Computed values

| compound | space group | system | functional | remark | result |
|---|---|---|---|---|---|
| InGaAl2N4 | I-42m | +6.75% shear strain between [100] and [001] | HSE06@PBE | - | calculated smallest direct gap 2.794 eV |
| gamma-TaNO | - | - | DFT (LDA) | doubtful: it includes the strain energy of another functional's geometry | energy of formation -2.4 eV per atom |